Compound & Functional & Remark & Result & experimental value \\
\hline
a-ZrO$_{2}$/GaN gate stack & r2SCAN with hybrid band edges & a learned potential made the glass; this method failed a lab check: barrier for electrons & electron barrier 1.145 eV & the interface of GaN with ZrO2: conduction band offset = 1.2 eV (ZrO2's edge is the higher, film, ZrO2 by atomic layer deposition, XPS) \\
Ag(111) (Fm$\bar{3}$m) contact to SrZnO$_{2}$(001) (Pnma) & r2SCAN+rVV10 with HSE06 band edges & this method failed a lab check: a barrier's change between two metals on one substrate & electron barrier 0.97 eV; hole barrier 2.89 eV & - \\
Si(100)–Er$_{5}$Si$_{3}$ interface, with segregated Y & r2SCAN with HSE06 band edges & this method failed its lab check; 4f levels left out & electron barrier 0.21 eV; hole barrier 0.91 eV & - \\
4H-SiC(0001)–Ag$_{3}$Sn interface & r2SCAN with HSE06 band edges & this method failed its lab check & electron barrier 1.35 eV; hole barrier 1.79 eV & - \\
Ni(100) (Fm$\bar{3}$m) contact to LiNbO$_{3}$(11$\bar{2}$0) (R3c) & r2SCAN+rVV10 with HSE06 band edges & this method failed a lab check: a barrier's change between two metals on one substrate & electron barrier 1.32 eV; hole barrier 3.72 eV & - \\
3C-SiC(110)–TaSn$_{2}$ interface & r2SCAN with HSE06 band edges & this method failed its lab check & electron barrier 0.42 eV; hole barrier 1.80 eV & - \\
Mo$_{2}$GaC(10$\bar{1}$0) (P6$_{3}$/mmc) contact to InP(110) (F$\bar{4}$3m) & r2SCAN+rVV10 with HSE06 band edges & this method failed a lab check: a barrier's change between two metals on one substrate & electron barrier 0.18 eV; hole barrier 1.21 eV & - \\
Rh(100) (Fm$\bar{3}$m) contact to CdS(100) (F$\bar{4}$3m) & r2SCAN+rVV10 with HSE06 band edges & this method failed a lab check: a barrier's change between two metals on one substrate & electron barrier 0.86 eV; hole barrier 1.25 eV & Rh on CdS: Schottky barrier for electrons = 0.75 eV (in hydrogen) \\